Task: estimate the r2SCAN+rVV10 result for carbon in #194 (layered graphitic form, fully relaxed tensile deformation in the [10-10] direction).
Answer: gap between the layers (at 0% tensile strain) 3.333 Å, gap between the layers (at 1% tensile strain) 3.333 Å, gap between the layers (at 2.5% tensile strain) 3.342 Å, gap between the layers (at 5% tensile strain) 3.347 Å, gap between the layers (at 7.5% tensile strain) 3.361 Å and gap between the layers (at 10% tensile strain) 3.362 Å